Calculated properties

Crystal & Case & Theory & Remark & Result \\
\hline
H-terminated Si(100)-(2×1), one H per surface dimer atom & reaction Si-H* + HfCpCl3 → Si-Cl* + HfH(C5H5)Cl2 (HfCpCl3 = trichloro(cyclopentadienyl)hafnium), slab cell with a surface area of 1.18 nm² & HSE06-D3(BJ)//r2SCAN+rVV10 & r2SCAN+rVV10 missed its lab check on barriers & ΔE‡ (from the adsorbed state) 1.14 eV; ΔE‡ relative to the separated reactants 0.47 eV \\
amorphous SiO2 with 4.1 OH per nm² & reaction O-H* + O-AlMe2* → (O)2AlMe* + CH4 (later ligand exchange; following O-H* + AlMe3 → O-AlMe2* + CH4; the grafted Al is bonded to one O and one OH of the surface), 1.45 nm² cell & r2SCAN+rVV10 & this method missed its lab check on barriers; a higher saddle may lie on the way; one patch of a glass that a learned potential made & Ea 0.57 eV; ΔE‡_rev (adsorbed products) 1.59 eV \\